When the surface step W(OH)Cl4* + H* → WCl4* + H2O* on the (110) face of tungsten is calculated with optB88-vdW//rev-vdW-DF2 (remark: this method puts whole depositions too far uphill), the ΔEr (each adsorbed species calculated separately) is 0.83 eV.
We ran RPBE//rev-vdW-DF2 on ring cleavage of surface-bound cyclo[CCHCHCHCH] to give the open-chain species CHCHCHCHC* on Mo(321) (remark: not checked against measurements) and found that its ΔEr (each adsorbed species calculated separately) is 0.07 eV.
When the reaction Cl* + H* → HCl(g) (recombinative desorption) at neighbouring atoms of two dimers in one row (Ge-Cl and Ge-H) on otherwise clean Ge(001)-(2×1) with the first atom dimerised to one C atom (2.56 nm² cell) is calculated with RPBE//r2SCAN+rVV10 (remark: not checked against measurements), the overall reaction energy, products separated is 0.97 eV, the reaction energy ΔE before by-product desorption, products adsorbed is 1.12 eV and the desorption energy of the gaseous product is -0.15 eV.
When the reaction CH3CH* → CH3C* + H* on Si-terminated MnP-type RhSi(011) (axes b < a < c) is calculated with optB88-vdW//rev-vdW-DF2 (remark: not checked against measurements), the ΔEr (each adsorbed species calculated separately) is 0.81 eV.
We ran r2SCAN+rVV10 on the reaction InMe3 → InC2H6* + CH3* (InMe3 = trimethylindium) on a-Al2O3 with a surface OH coverage of 7.2 per nm² (1.11 nm² cell) (remark: not checked against measurements; one patch of a glass that a learned potential made; the slab has a lower form) and found that its reaction energy to the adsorbed products relative to the separated reactants (annealed surface) is -1.51 eV.
When the reaction Al(acac)I2* → Al(acac)I* + I* on Al-terminated θ-CuAl2(001) (acac: acetylacetonate) is calculated with r2SCAN+rVV10//rev-vdW-DF2 (remark: this method puts whole depositions too far uphill; an adsorbate has partly split; the surface itself rearranges), the ΔEr (each adsorbed species calculated separately) is -0.31 eV.
When SiBr2(ads) → SiBr(ads) + Br(ads) on Si-terminated tetragonal MoSi2(112) is calculated with RPBE//rev-vdW-DF2 (remark: not checked against measurements; the surface itself rearranges), the ΔEr (each adsorbed species calculated separately) is -0.43 eV.
We ran HSE06-D3(BJ)//r2SCAN+rVV10 on the reaction Cl* + H* → HCl(g) (recombinative desorption; both atoms leave one Ge atom) with both atoms from the first of two neighbouring top atoms that aren't dimerised (GeH-Cl and GeH-H) on otherwise hydrogen-covered germanium (001)-(2×1) surface (2.56 nm² cell) (remark: not checked against measurements) and found that its overall reaction energy, products separated is 1.51 eV, its reaction energy ΔE before by-product desorption, products adsorbed is 1.26 eV and its desorption energy of the gaseous product is 0.24 eV.
When the reaction Mo(CO)6 → Mo(CO)5* + CO on low-cristobalite SiO2(101) carrying 4.9 surface-bound Cl per nm² (1.63 nm² cell) is calculated with r2SCAN+rVV10 (remark: not checked against measurements), the ΔE_rxn (separated reactants → adsorbed products) is 0.81 eV, the reaction energy including product desorption, relative to the separated reactants is 1.00 eV and the desorption energy of the gaseous by-product is 0.18 eV.
When the reaction Hthd → C11H19O2* + H* (by C-H scission; Hthd = 2,2,6,6-tetramethyl-3,5-heptanedione (enol)) on bare ruthenium(0001) (1.57 nm² cell) is calculated with rev-vdW-DF2//r2SCAN+rVV10 (remark: not checked against measurements), the reaction energy to the adsorbed products relative to the separated reactants (annealed surface) is -2.04 eV.
When the reaction Hf(NEtMe)4 → Hf(NEtMe)3* + NEtMe* (dissociative adsorption) on unpassivated monoclinic ZrO2(-111) surface (1.33 nm² cell) is calculated with ωB97M-V//r2SCAN+rVV10 (remark: not checked against measurements), the reaction energy relative to the separated reactants is -3.24 eV and the reaction energy ΔE, separated reactants → product, at the most favorable site found is -4.23 eV.
We ran r2SCAN+rVV10//rev-vdW-DF2 on CO_ad → Cad + O_ad on the (211) surface of Rh (remark: not checked against measurements; the slab's lower magnetic state isn't used) and found that its ΔEr (each adsorbed species calculated separately) is 0.34 eV.
We ran ωB97M-V//r2SCAN+rVV10 on the reaction H* + H* → H2(g) (recombinative desorption) with one atom from each of two neighbouring top atoms that aren't dimerised (SiH-H and SiH-H) on H-covered Si(001)-2×1, strained by +1.5% in its plane (2.44 nm² cell) (remark: not checked against measurements) and found that its overall reaction energy, products separated is 0.36 eV, its reaction energy ΔE before by-product desorption, products adsorbed is 0.34 eV and its desorption energy of the gaseous product is 0.02 eV.
We ran r2SCAN+rVV10//rev-vdW-DF2 on SiCl2N(C(CH3)(NCH3))(CH3)* → Me-amd* + SiCl2* on the Co/Si-terminated CoSi(100) surface (Me-amd: N,N'-dimethylacetamidinate) (remark: not checked against measurements; the slab's lower magnetic state isn't used) and found that its ΔEr (each adsorbed species calculated separately) is 0.09 eV.
We ran optB88-vdW//r2SCAN+rVV10 on the reaction aniline → NHPh* + H* (by N-H scission) on bare Cu(100) (1.01 nm² cell) (remark: not checked against measurements) and found that its ΔE_rxn (separated reactants → adsorbed products) is -0.55 eV.
When the reaction cyclo[CCH(O)CH2CH2CCHCH2CH]* → CCHCH2CHCCH2CH2CHO* on Ir(111) is calculated with optB88-vdW//rev-vdW-DF2 (remark: not checked against measurements), the ΔEr (each adsorbed species calculated separately) is -0.05 eV.
We ran r2SCAN+rVV10//rev-vdW-DF2 on CHNH2_ads → CHNH_ads + H_ads on silicon-terminated TiSi2(111) with the C54 structure (remark: not checked against measurements) and found that its ΔEr (each adsorbed species calculated separately) is -0.47 eV.
We ran rev-vdW-DF2 on the reaction NHNH* → NHN* + H* on Pt(111) (remark: not checked against measurements) and found that its ΔEr (each adsorbed species calculated separately) is -0.21 eV.
We ran RPBE//rev-vdW-DF2 on the reaction CH2CH* → C2H2* + H* on Si-terminated Mo3Si(110) (remark: not checked against measurements) and found that its ΔEr (each adsorbed species calculated separately) is 0.45 eV.
We ran optB88-vdW//rev-vdW-DF2 on the reaction NH2* + NH* → NH3* + N* on Mo/N-terminated β-Mo2N(001) (remark: not checked against measurements; the program warned about an electronic state) and found that its ΔEr (each adsorbed species calculated separately) is 0.20 eV.
When the reaction [C4H9S]* + HfCl4 → Cl* + [C4H9S]HfCl3 at a full inhibitor layer of butanethiol (bound by BuSH + OH* → C4H9S* + H2O; 4.1 per nm²) on OH-terminated a-MoO3 (4.1 OH/nm²) as a model for molybdenum native oxide (1.46 nm² cell) is calculated with optB88-vdW//r2SCAN+rVV10 (remark: not checked against measurements; one patch of a glass that a learned potential made; the separated products may be too high), the reaction energy including product desorption, relative to the separated reactants is 1.10 eV.
We ran RPBE//rev-vdW-DF2 on the reaction Ti(NH3)I2* → TiI2* + NH3* on N/Ti-terminated TiN(100) (remark: this method puts whole depositions too far uphill) and found that its ΔEr (each adsorbed species calculated separately) is 0.17 eV.
We ran RPBE//rev-vdW-DF2 on the AlHBr2* → AlBr2* + H* step on the Al-terminated γ-TiAl(110) slab (remark: this method puts whole depositions too far uphill) and found that its ΔEr (each adsorbed species calculated separately) is -0.39 eV.
We ran rev-vdW-DF2 on the breakup of surface-bound SiH2CH3 into an adsorbed SiHCH3 fragment and one hydrogen adatom on the scandium/silicon-terminated (010) face of ScSi (c the shortest axis, b the longest) (remark: not checked against measurements; the program warned about an electronic state) and found that its ΔEr (each adsorbed species calculated separately) is -0.10 eV.